Computed values

Compound, Case, Functional, Remark, Result
bare Cu(110), "surface Cu atom (bonded to 2 H and 7 Cu; 0.2 Å above the adsorbate-free surface's top heavy atom) beside the adsorbed product of the step H2 → H* + H* (H2 dissociates at a bond to H), coverage 0.93 per nm²", RPBE ΔSCF on r2SCAN+rVV10 geometries, the product may have lower forms, "Cu 2p3/2 binding energy (referenced to the Fermi level, calibrated to one measured line) 932.69 eV; Cu 2p3/2 CLS relative to the substrate component -0.12 eV"
bare Cu2O(111), "surface Cu atom (bonded to H and O, and to C of the adsorbate; 0.6 Å below the adsorbate-free surface's top heavy atom) beside reacted AlEt3 (split into C4H10Al (on Cu and O) and C2H5O (with O from the slab, with no bond to the surface)), coverage 0.81 per nm²", PBEsol ΔSCF on r2SCAN+rVV10 geometries, "its lab check passed, but had no case like this; another termination may be more stable; the surface is metastable, as it has a lower form; its calibration, in a metal, may not carry over; other products may be lower; less sure for a transition metal in a compound", binding energy Eb of the copper 2p3/2 level with respect to the vacuum level of the surface without adsorbates (calibrated to one measured line) 937.97 eV